Relaxed structures from a DFT study of interstitial H near the interface of GeO2 on Ge(001)

They can include metastable forms and reference structures, such as a clean host or a free molecule. Learned potentials proposed many of the starting structures, and made any amorphous part.

A periodic cell (Ge124H7O63, charge +1), relaxed in r2SCAN:
194
Lattice="11.3532 0 0 0 11.3532 0 0.4811 -0.3806 28.5721" pbc="T T T"
H 4.386 9.264 0.048
O 5.013 4.807 0.083
O 5.793 0.575 0.566
O 3.163 2.833 0.831
O 8.581 8.231 0.806
H 11.146 5.43 0.996
Ge 7.235 1.338 1.291
Ge 2.025 7.45 1.252
Ge 9.782 9.48 1.308
Ge 1.948 1.63 1.429
Ge 10.193 4.358 1.518
Ge 3.862 9.172 1.463
Ge 4.232 3.974 1.651
Ge 7.485 7.152 1.748
Ge 0.206 8.397 2.654
Ge 3.056 11.175 2.693
Ge 8.621 11.183 2.653
Ge 0.182 2.748 2.755
Ge 5.968 2.756 2.844
Ge 2.925 5.682 2.764
Ge 5.714 8.38 2.873
Ge 8.771 5.576 3.044
Ge 10.076 1.264 4.095
Ge 1.531 9.879 4.149
Ge 4.49 1.247 4.159
Ge 1.557 4.19 4.198
Ge 7.201 9.864 4.18
Ge 7.27 4.171 4.335
Ge 4.406 6.916 4.298
Ge 10.236 7.049 4.273
Ge 3.032 2.723 5.539
Ge 8.719 2.686 5.614
Ge 2.964 8.429 5.593
Ge 8.688 8.455 5.576
Ge 0.121 11.254 5.592
Ge 5.819 5.545 5.727
Ge 0.214 5.583 5.695
Ge 5.861 11.254 5.667
Ge 1.576 1.331 6.973
Ge 10.113 4.137 7.04
Ge 7.282 7.028 7.02
Ge 4.409 9.822 7.027
Ge 7.293 1.308 7.068
Ge 4.402 4.099 7.077
Ge 1.616 7.005 7.086
Ge 10.077 9.846 7.05
Ge 2.985 -0.091 8.403
Ge 0.191 2.73 8.447
Ge 8.679 5.58 8.418
Ge 8.686 -0.102 8.501
Ge 5.855 2.71 8.474
Ge 3.018 5.563 8.493
Ge 0.151 8.41 8.457
Ge 5.849 8.418 8.45
Ge 7.272 4.177 9.847
Ge 1.596 9.835 9.838
Ge 4.399 1.297 9.856
Ge 10.134 1.319 9.889
Ge 1.584 4.139 9.902
Ge 4.459 6.987 9.89
Ge 10.08 6.979 9.869
Ge 7.247 9.831 9.904
Ge 0.204 -0.127 11.281
Ge 5.78 -0.116 11.29
Ge 3.023 2.718 11.31
Ge 8.71 2.788 11.252
Ge 5.858 5.55 11.303
Ge 11.498 5.566 11.288
Ge 3.025 8.437 11.265
Ge 8.669 8.393 11.304
Ge 7.206 1.396 12.579
Ge 1.593 7.008 12.641
Ge 1.632 1.256 12.724
Ge 4.429 4.153 12.742
Ge 10.107 4.16 12.75
Ge 7.243 6.971 12.732
Ge 10.136 9.809 12.686
Ge 4.388 9.833 12.776
Ge 8.631 -0.035 13.886
Ge 11.574 2.683 14.087
Ge 2.971 5.603 14.087
Ge 11.589 8.384 14.13
Ge 5.857 2.723 14.152
Ge 8.685 5.603 14.167
Ge 5.788 8.366 14.153
Ge 2.998 -0.116 14.28
Ge 7.323 9.86 15.313
Ge 10.067 1.243 15.371
Ge 1.632 4.118 15.491
Ge 7.265 4.168 15.573
Ge 4.279 7.017 15.621
Ge 10.189 6.961 15.571
Ge 4.528 1.263 15.66
Ge 1.561 9.774 15.729
Ge 9.171 8.941 16.575
Ge 10.893 10.763 16.726
Ge 8.953 2.877 16.783
Ge 3.337 3.037 16.919
Ge 11.361 5.258 16.898
Ge 5.642 5.456 16.89
Ge 6.038 11.125 16.902
O 10.113 4.08 17.325
Ge 2.959 8.399 17.28
O 4.491 4.253 17.534
H 6.924 0.618 17.813
H 0.598 5.622 18.24
O 6.383 6.431 18.187
O 8.405 8.82 18.184
O 10.806 0.158 18.35
O 8.464 2.147 18.329
O 2.51 2.478 18.385
Ge 4.713 9.719 18.387
O 2.102 7.427 18.573
O 3.964 11.084 19.24
O 10.684 7.488 19.341
O 6.731 3.892 19.552
O 5.509 8.741 19.648
Ge 9.201 8.392 19.676
O 1.115 9.736 19.685
Ge 8.241 3.013 19.82
Ge 6.362 7.218 19.752
Ge 0.967 7.998 19.792
Ge 11.078 10.785 19.905
Ge 2.602 2.965 20.058
O 9.623 4.006 20.184
O 3.838 4.172 20.304
O 1.119 3.77 20.475
O 7.963 7.461 20.461
O 9.723 9.84 20.522
Ge 5.505 4.406 20.712
Ge 3.962 0.226 20.9
O 5.652 6.132 20.949
O 11.494 0.726 20.965
O 2.853 1.556 21.056
O 8.033 1.902 21.154
Ge 10.95 3.889 21.309
O 5.588 0.679 21.361
O 1.264 7.567 21.464
O 3.481 10.23 21.89
Ge 6.565 1.912 22.106
O 10.873 5.416 22.113
O 5.875 3.523 22.182
Ge 11.21 1.082 22.647
O 10.688 2.743 22.597
O 5.676 8.42 22.567
Ge 0.427 6.729 22.761
O 10.013 -0.016 23.233
Ge 4.407 9.502 23.167
O 3.394 2.796 23.568
O 10.455 7.571 23.599
O 1.24 0.953 23.719
O 6.98 1.526 23.743
O 7.701 6.424 23.691
Ge 6.105 7.167 23.738
H 3.825 3.606 23.869
O 4.663 6.128 23.94
O 1.692 6.252 23.883
O 3.218 8.623 24.102
O 5.004 10.812 24.166
Ge 3.18 6.933 24.528
Ge 6.539 0.105 24.641
Ge 2.088 2.223 24.566
Ge 9.243 6.734 24.574
O 7.897 10.35 24.657
Ge 9.502 -0.275 24.889
O 1.02 3.569 24.872
O 10.022 5.255 25.113
O 5.998 8.207 25.166
O 10.467 9.789 25.548
H 9.488 0.978 25.737
Ge 11.243 4.32 25.95
O 2.816 1.527 26.003
O 8.739 7.637 26.011
O 6.378 0.695 26.29
O 3.093 6.677 26.266
Ge 7.099 8.037 26.487
O 1.703 10.185 26.466
O 10.387 3.007 26.76
O 11.804 7.732 26.879
Ge 11.521 9.451 26.865
Ge 2.646 0.158 27.058
O 0.847 5.108 27.201
O 6.439 6.598 27.267
Ge 1.728 6.632 27.395
O 6.894 9.455 27.49
O 4.177 10.784 27.504
Ge 5.92 10.937 27.545
O 8.078 4.28 27.64
H 5.305 3.924 27.845
Ge 9.387 3.197 28.194
Ge 7.099 5.489 28.431
O 10.814 9.915 28.405
O 1.762 0.691 28.475
O 8.624 1.631 28.491

A periodic cell (Ge124H7O63, charge +1), relaxed in r2SCAN:
194
Lattice="11.3532 0 0 0 11.3532 0 0.4811 -0.3806 28.5721" pbc="T T T"
O 4.952 4.927 0.107
H 4.346 9.295 0.058
O 5.806 0.551 0.583
O 3.163 2.841 0.793
O 8.59 8.261 0.76
H 11.132 5.441 0.977
Ge 7.227 1.373 1.306
Ge 2.043 7.442 1.297
Ge 9.795 9.488 1.31
Ge 1.96 1.673 1.427
Ge 4.257 4.042 1.516
Ge 10.183 4.376 1.523
Ge 3.854 9.194 1.486
Ge 7.478 7.183 1.68
Ge 8.623 11.202 2.644
Ge 0.201 8.4 2.665
Ge 3.041 11.203 2.701
Ge 0.182 2.769 2.756
Ge 5.921 2.804 2.808
Ge 2.94 5.643 2.767
Ge 5.723 8.39 2.862
Ge 8.744 5.608 3.02
Ge 4.491 1.273 4.148
Ge 10.079 1.276 4.09
Ge 1.548 4.207 4.207
Ge 1.529 9.889 4.152
Ge 7.202 9.878 4.172
Ge 7.257 4.18 4.309
Ge 4.406 6.917 4.281
Ge 10.219 7.055 4.273
Ge 3.026 2.734 5.537
Ge 8.711 2.702 5.598
Ge 2.969 8.434 5.583
Ge 8.682 8.468 5.576
Ge 0.118 11.265 5.593
Ge 0.199 5.591 5.697
Ge 5.82 5.554 5.717
Ge 5.858 11.272 5.654
Ge 1.577 1.339 6.973
Ge 10.103 4.143 7.039
Ge 7.278 7.034 7.018
Ge 4.41 9.833 7.018
Ge 10.073 9.856 7.05
Ge 7.291 1.321 7.059
Ge 4.4 4.11 7.071
Ge 1.612 7.015 7.077
Ge 2.985 -0.085 8.401
Ge 0.185 2.737 8.444
Ge 8.674 5.588 8.419
Ge 5.846 8.427 8.446
Ge 8.681 -0.09 8.497
Ge 5.852 2.72 8.468
Ge 3.013 5.572 8.488
Ge 0.15 8.419 8.454
Ge 7.267 4.183 9.847
Ge 1.595 9.841 9.838
Ge 4.399 1.303 9.854
Ge 10.131 1.326 9.889
Ge 1.581 4.146 9.898
Ge 4.455 6.994 9.886
Ge 10.08 6.985 9.867
Ge 7.244 9.838 9.9
Ge 0.202 -0.121 11.28
Ge 5.779 -0.111 11.292
Ge 3.022 2.723 11.307
Ge 8.706 2.794 11.254
Ge 5.853 5.555 11.303
Ge 11.498 5.571 11.289
Ge 3.024 8.442 11.266
Ge 8.667 8.399 11.301
Ge 7.205 1.4 12.585
Ge 1.595 7.011 12.644
Ge 1.633 1.259 12.723
Ge 4.426 4.155 12.744
Ge 7.241 6.976 12.73
Ge 10.134 9.814 12.685
Ge 10.105 4.164 12.751
Ge 4.388 9.837 12.779
Ge 8.632 -0.032 13.891
Ge 11.575 2.686 14.086
Ge 2.971 5.604 14.093
Ge 11.587 8.388 14.128
Ge 5.851 2.724 14.159
Ge 8.681 5.608 14.167
Ge 5.789 8.37 14.157
Ge 2.996 -0.114 14.284
Ge 7.324 9.863 15.32
Ge 10.073 1.244 15.375
Ge 1.631 4.118 15.496
Ge 7.261 4.173 15.575
Ge 4.282 7.016 15.629
Ge 10.188 6.965 15.569
Ge 4.522 1.262 15.673
Ge 1.558 9.774 15.731
Ge 9.172 8.941 16.581
Ge 10.894 10.765 16.737
Ge 8.956 2.885 16.774
Ge 3.33 3.037 16.934
Ge 11.359 5.262 16.897
Ge 5.639 5.452 16.906
Ge 6.035 11.119 16.914
O 10.104 4.093 17.332
Ge 2.953 8.392 17.282
O 4.49 4.247 17.547
H 6.913 0.609 17.835
H 0.594 5.627 18.24
O 6.372 6.394 18.233
O 8.405 8.796 18.19
O 8.474 2.146 18.32
O 10.832 0.153 18.367
O 2.501 2.502 18.411
Ge 4.711 9.699 18.392
O 2.103 7.418 18.584
O 3.961 11.062 19.251
O 10.683 7.473 19.374
O 6.748 3.875 19.58
Ge 9.201 8.386 19.685
O 5.488 8.713 19.665
O 1.119 9.717 19.727
Ge 8.263 2.996 19.818
Ge 6.362 7.203 19.783
Ge 0.971 7.978 19.808
Ge 11.084 10.773 19.921
Ge 2.62 2.971 20.087
O 9.643 3.987 20.201
O 3.866 4.17 20.335
O 1.144 3.767 20.549
O 7.963 7.467 20.485
O 9.716 9.839 20.525
Ge 5.533 4.382 20.752
Ge 3.967 0.211 20.906
O 11.494 0.703 20.997
O 5.706 6.108 21.019
O 2.874 1.55 21.067
O 8.055 1.854 21.127
Ge 10.954 3.861 21.344
O 5.599 0.631 21.381
O 1.284 7.517 21.474
O 3.473 10.228 21.912
Ge 6.601 1.86 22.095
O 5.908 3.47 22.205
O 10.871 5.379 22.172
O 5.685 8.424 22.541
O 10.643 2.706 22.614
Ge 11.195 1.055 22.676
Ge 0.44 6.702 22.778
Ge 4.41 9.49 23.171
O 10.017 -0.062 23.276
O 3.37 2.817 23.543
O 10.46 7.56 23.6
O 1.241 0.95 23.728
O 7.057 1.445 23.718
O 7.715 6.415 23.664
Ge 6.106 7.124 23.653
H 3.916 3.511 23.932
O 4.673 6.091 23.901
O 1.691 6.241 23.929
O 3.234 8.59 24.099
O 5.024 10.774 24.194
Ge 3.202 6.901 24.528
Ge 2.087 2.231 24.564
Ge 9.254 6.702 24.556
Ge 6.559 0.075 24.654
O 7.896 10.277 24.737
O 0.987 3.556 24.848
Ge 9.518 -0.333 24.933
O 10.023 5.247 25.133
O 5.954 8.128 25.13
O 10.442 9.708 25.594
H 9.491 0.92 25.783
O 2.83 1.574 26.007
Ge 11.26 4.318 25.965
O 8.718 7.566 26.026
O 6.404 0.704 26.285
O 3.212 6.644 26.281
Ge 7.133 8.161 26.374
O 1.684 10.281 26.394
O 10.385 3.026 26.779
O 0.593 7.739 26.818
Ge 11.583 9.441 26.864
H 5.443 6.512 26.975
Ge 2.644 0.21 27.061
O 0.904 5.11 27.178
O 6.38 6.629 27.233
Ge 1.812 6.613 27.417
O 6.856 9.462 27.47
O 4.172 10.801 27.475
Ge 5.904 -0.368 27.555
O 8.077 4.331 27.653
Ge 9.367 3.224 28.204
O 10.896 9.888 28.413
O 1.759 0.691 28.488
O 8.603 1.653 28.488
Ge 6.977 5.374 28.523

A periodic cell (Ge124H7O63, net moment 1 μB), relaxed in r2SCAN:
194
Lattice="11.3532 0 0 0 11.3532 0 0.4811 -0.3806 28.5721" pbc="T T T"
O 1.38 0.873 0.043
O 4.945 4.95 0.136
O 5.796 0.526 0.59
O 3.15 2.866 0.762
O 8.593 8.201 0.778
H 11.113 5.424 0.977
Ge 3.908 8.698 1.027
Ge 1.937 7.254 1.226
Ge 7.21 1.326 1.33
Ge 9.76 9.467 1.278
H 3.467 10.176 1.29
Ge 1.998 1.7 1.473
Ge 4.27 4.043 1.501
Ge 10.158 4.363 1.515
Ge 7.46 7.094 1.647
Ge 0.232 8.419 2.606
Ge 0.156 2.762 2.74
Ge 5.676 8.333 2.741
Ge 8.605 11.164 2.653
Ge 5.936 2.821 2.809
Ge 2.9 5.574 2.776
Ge 3.106 0.063 2.885
Ge 8.757 5.612 3.026
Ge 10.071 1.256 4.077
Ge 1.581 9.895 4.106
Ge 7.124 9.855 4.116
Ge 1.512 4.18 4.227
Ge 4.377 6.913 4.235
Ge 10.229 7.091 4.242
Ge 4.533 1.42 4.286
Ge 7.272 4.189 4.31
Ge 8.647 8.478 5.536
Ge 8.713 2.694 5.594
Ge 3.009 2.808 5.625
Ge 2.976 8.434 5.567
Ge 0.133 11.255 5.564
Ge 5.866 -0.073 5.665
Ge 0.185 5.617 5.685
Ge 5.806 5.568 5.691
Ge 1.569 1.333 6.975
Ge 10.099 4.153 7.027
Ge 7.27 7.039 6.997
Ge 4.405 9.84 7.011
Ge 10.058 9.863 7.02
Ge 7.303 1.321 7.067
Ge 4.402 4.172 7.115
Ge 1.61 7.028 7.069
Ge 2.977 -0.087 8.401
Ge 0.18 2.744 8.437
Ge 8.663 5.591 8.406
Ge 5.846 8.434 8.435
Ge 11.489 8.428 8.434
Ge 8.693 -0.084 8.499
Ge 5.851 2.729 8.463
Ge 3.009 5.618 8.515
Ge 4.395 1.309 9.844
Ge 7.265 4.189 9.844
Ge 1.582 9.844 9.832
Ge 10.133 1.337 9.889
Ge 1.58 4.156 9.891
Ge 4.456 7.025 9.902
Ge 10.074 6.989 9.853
Ge 7.246 9.843 9.892
Ge 0.2 -0.114 11.279
Ge 5.776 -0.106 11.281
Ge 3.018 2.729 11.299
Ge 8.706 2.802 11.25
Ge 5.851 5.564 11.3
Ge 11.491 5.576 11.28
Ge 8.665 8.401 11.293
Ge 3.015 8.461 11.273
Ge 7.205 1.402 12.571
Ge 1.589 7.014 12.639
Ge 1.631 1.267 12.719
Ge 4.423 4.16 12.736
Ge 10.104 4.171 12.748
Ge 7.242 6.98 12.728
Ge 10.131 9.815 12.679
Ge 4.384 9.851 12.778
Ge 8.625 -0.032 13.883
Ge 5.854 2.727 14.142
Ge 11.572 2.692 14.084
Ge 2.965 5.605 14.087
Ge 5.785 8.376 14.147
Ge 11.584 8.389 14.127
Ge 8.681 5.61 14.167
Ge 2.994 -0.104 14.28
Ge 7.319 9.864 15.315
Ge 10.067 1.245 15.365
Ge 1.631 4.117 15.498
Ge 7.26 4.168 15.566
Ge 4.28 7.02 15.615
Ge 10.187 6.965 15.571
Ge 4.532 1.266 15.655
Ge 1.56 9.778 15.726
Ge 9.169 8.944 16.574
Ge 10.891 10.765 16.723
Ge 8.944 2.873 16.775
Ge 3.346 3.032 16.917
Ge 11.354 5.257 16.899
Ge 5.641 5.457 16.886
Ge 6.029 11.12 16.909
O 10.098 4.083 17.315
Ge 2.957 8.393 17.272
O 4.488 4.259 17.534
H 6.912 0.612 17.823
H 0.582 5.606 18.249
O 6.394 6.421 18.184
O 8.407 8.822 18.186
O 8.462 2.133 18.32
O 10.803 0.153 18.35
O 2.555 2.431 18.387
Ge 4.708 9.704 18.394
O 2.098 7.406 18.553
O 10.682 7.472 19.333
O 3.955 11.058 19.259
O 6.748 3.876 19.561
O 5.506 8.719 19.65
Ge 9.203 8.379 19.674
O 1.115 9.713 19.654
Ge 8.253 2.987 19.82
Ge 6.362 7.197 19.756
Ge 0.968 7.976 19.779
Ge 11.087 10.767 19.898
Ge 2.629 2.931 20.057
O 9.644 3.969 20.171
O 3.858 4.142 20.306
O 1.134 3.732 20.43
O 7.966 7.446 20.457
O 9.733 9.824 20.521
Ge 5.521 4.377 20.727
Ge 3.979 0.199 20.922
O 5.654 6.105 20.945
O 11.528 0.696 20.959
O 2.882 1.541 21.082
O 8.052 1.876 21.152
O 5.614 0.656 21.34
Ge 10.979 3.857 21.289
O 1.279 7.557 21.449
O 3.502 10.198 21.905
Ge 6.588 1.873 22.116
O 10.911 5.396 22.064
O 5.893 3.484 22.19
Ge 11.245 1.054 22.643
O 10.732 2.718 22.581
O 5.693 8.382 22.586
Ge 0.464 6.692 22.749
O 10.014 -0.007 23.219
Ge 4.428 9.466 23.185
O 10.495 7.523 23.592
O 1.281 0.876 23.696
O 7.011 1.476 23.746
O 3.444 2.689 23.7
O 7.73 6.409 23.702
O 1.744 6.196 23.839
Ge 6.141 7.164 23.793
O 4.707 6.121 23.997
H 3.949 3.399 24.114
O 3.239 8.591 24.122
O 5.043 10.794 24.145
Ge 3.198 6.896 24.549
Ge 2.096 2.105 24.638
Ge 9.28 6.695 24.577
O 7.953 10.304 24.646
Ge 6.586 0.049 24.651
Ge 9.553 -0.311 24.885
O 0.983 3.431 24.874
O 10.033 5.185 25.063
O 6.082 8.242 25.189
O 10.612 9.79 25.465
H 9.525 0.922 25.762
Ge 11.205 4.213 25.933
O 8.828 7.657 25.985
O 2.733 1.382 26.096
O 6.443 0.623 26.301
O 3.043 6.642 26.275
Ge 7.185 8.001 26.511
O 1.778 9.992 26.607
O 10.33 2.933 26.762
O 11.733 7.628 26.89
Ge 11.523 9.359 26.865
Ge 2.694 0.005 27.155
O 0.817 4.998 27.166
O 6.527 6.525 27.165
Ge 1.669 6.526 27.39
O 6.989 9.406 27.541
O 4.26 10.63 27.457
Ge 5.988 10.872 27.565
O 8.042 4.213 27.673
Ge 9.346 3.161 28.21
H 4.917 8.058 28.2
O 10.734 9.882 28.342
Ge 6.971 5.389 28.423
O 8.643 1.573 28.542

A periodic cell (Ge124H7O63, net moment 1 μB), relaxed in r2SCAN:
194
Lattice="11.3532 0 0 0 11.3532 0 0.4811 -0.3806 28.5721" pbc="T T T"
O 5.01 4.898 0.128
H 4.426 9.294 0.1
O 5.79 0.545 0.554
O 3.161 2.869 0.843
O 8.636 8.238 0.81
H 11.171 5.395 0.974
Ge 2.036 7.45 1.22
Ge 7.225 1.323 1.282
Ge 9.844 9.47 1.334
Ge 1.975 1.645 1.455
Ge 10.214 4.339 1.518
Ge 3.875 9.167 1.508
Ge 4.225 4.01 1.669
Ge 7.534 7.172 1.763
Ge 8.645 11.188 2.648
Ge 0.252 8.388 2.684
Ge 3.109 11.199 2.695
Ge 0.203 2.749 2.773
Ge 5.985 2.783 2.825
Ge 2.911 5.7 2.798
Ge 5.756 8.397 2.877
Ge 8.812 5.582 3.042
Ge 10.094 1.263 4.104
Ge 4.511 1.281 4.167
Ge 1.574 4.191 4.226
Ge 1.573 9.899 4.15
Ge 7.239 9.867 4.191
Ge 7.299 4.181 4.329
Ge 4.44 6.924 4.297
Ge 10.265 7.055 4.292
Ge 3.06 2.74 5.559
Ge 8.744 2.695 5.614
Ge 3 8.443 5.589
Ge 8.72 8.466 5.59
Ge 0.155 11.265 5.596
Ge 0.239 5.592 5.715
Ge 5.855 5.558 5.728
Ge 5.893 11.276 5.66
Ge 1.601 1.343 6.986
Ge 7.309 7.038 7.032
Ge 4.439 9.841 7.024
Ge 7.319 1.324 7.074
Ge 4.431 4.12 7.088
Ge 10.133 4.147 7.05
Ge 1.649 7.024 7.09
Ge 10.11 9.859 7.058
Ge 3.011 -0.08 8.408
Ge 8.706 5.595 8.428
Ge 8.717 -0.086 8.503
Ge 0.217 2.745 8.455
Ge 5.883 2.728 8.478
Ge 3.051 5.589 8.499
Ge 0.187 8.428 8.462
Ge 5.874 8.434 8.453
Ge 1.626 9.85 9.849
Ge 4.425 1.312 9.858
Ge 10.16 1.336 9.897
Ge 1.611 4.161 9.903
Ge 7.296 4.193 9.854
Ge 4.482 7.011 9.901
Ge 10.113 6.995 9.873
Ge 7.273 9.848 9.904
Ge 0.23 -0.111 11.287
Ge 5.806 -0.099 11.294
Ge 3.048 2.735 11.309
Ge 8.738 2.809 11.258
Ge 5.882 5.568 11.307
Ge 11.529 5.586 11.295
Ge 8.695 8.409 11.303
Ge 3.053 8.46 11.28
Ge 7.231 1.415 12.58
Ge 1.656 1.275 12.727
Ge 4.45 4.169 12.743
Ge 1.618 7.029 12.654
Ge 7.268 6.99 12.734
Ge 10.158 9.824 12.689
Ge 10.133 4.18 12.755
Ge 4.413 9.856 12.787
Ge 8.652 -0.019 13.886
Ge 0.245 2.703 14.09
Ge 2.992 5.617 14.091
Ge 0.253 8.4 14.139
Ge 5.878 2.738 14.15
Ge 8.71 5.624 14.172
Ge 5.814 8.386 14.155
Ge 3.022 -0.092 14.286
Ge 7.342 9.881 15.317
Ge 10.089 1.26 15.368
Ge 1.652 4.136 15.499
Ge 7.284 4.186 15.568
Ge 4.302 7.033 15.62
Ge 10.207 6.978 15.587
Ge 4.55 1.285 15.668
Ge 1.577 9.798 15.729
Ge 9.187 8.964 16.58
Ge 10.909 10.786 16.732
Ge 8.966 2.889 16.776
Ge 6.049 -0.217 16.91
Ge 3.358 3.058 16.923
Ge 11.376 5.268 16.91
Ge 5.662 5.471 16.889
O 10.131 4.082 17.33
Ge 2.967 8.409 17.267
O 4.504 4.28 17.545
H 6.929 0.615 17.838
O 6.421 6.431 18.189
O 8.403 8.857 18.184
O 8.455 2.147 18.312
H 0.607 5.612 18.26
O 10.809 0.187 18.355
O 2.532 2.484 18.387
Ge 4.713 9.724 18.38
O 2.103 7.435 18.558
O 3.949 11.075 19.243
O 10.677 7.512 19.308
O 6.713 3.877 19.543
O 5.506 8.74 19.64
Ge 6.372 7.226 19.748
Ge 9.202 8.416 19.67
O 1.117 9.749 19.656
Ge 8.222 2.995 19.809
Ge 0.962 8.011 19.767
Ge 11.087 10.801 19.903
Ge 2.602 2.97 20.06
O 9.606 3.982 20.17
O 3.824 4.192 20.309
O 1.107 3.757 20.465
O 7.969 7.483 20.462
O 9.734 9.854 20.524
Ge 5.496 4.408 20.706
Ge 3.943 0.213 20.904
O 5.667 6.133 20.943
O 11.515 0.729 20.971
O 2.861 1.565 21.06
O 8.008 1.882 21.14
Ge 10.935 3.88 21.294
O 5.572 0.656 21.364
O 1.237 7.589 21.442
O 3.441 10.224 21.895
O 10.841 5.431 22.046
Ge 6.542 1.9 22.097
O 5.864 3.516 22.169
O 5.641 8.427 22.547
O 10.67 2.739 22.586
Ge 11.227 1.087 22.654
Ge 0.403 6.724 22.727
O 10.048 -0.03 23.238
Ge 4.362 9.483 23.173
O 3.379 2.85 23.56
O 7.679 6.425 23.611
O 10.437 7.56 23.578
O 1.277 0.973 23.695
O 6.931 1.525 23.741
Ge 6.079 7.15 23.688
O 1.683 6.2 23.799
H 3.885 3.589 23.918
O 4.651 6.093 23.861
O 3.19 8.572 24.098
O 4.956 10.796 24.171
Ge 9.207 6.707 24.523
Ge 3.161 6.865 24.483
Ge 6.497 0.092 24.63
Ge 2.092 2.25 24.569
O 7.86 10.348 24.58
O 0.969 3.554 24.845
Ge 9.449 -0.258 24.872
O 9.944 5.19 25.002
O 5.963 8.151 25.142
O 10.341 9.812 25.622
H 9.388 1.02 25.679
Ge 11.156 4.291 25.896
O 2.831 1.591 26.016
O 8.7 7.58 25.974
O 3.068 6.505 26.197
O 6.367 0.668 26.28
O 1.628 10.338 26.357
Ge 7.068 8.003 26.463
O 0.534 7.776 26.61
O 10.322 2.973 26.719
Ge 11.537 9.466 26.811
Ge 2.638 0.207 27.055
O 0.684 5.14 27.146
Ge 1.669 6.612 27.32
O 6.421 6.582 27.285
O 6.883 9.439 27.437
O 4.149 10.764 27.463
Ge 5.896 10.913 27.538
O 8.084 4.277 27.678
H 4.855 4.787 28.015
Ge 9.389 3.175 28.199
O 10.966 9.832 28.428
O 1.783 0.711 28.495
O 8.625 1.607 28.485
Ge 7.129 5.504 28.462
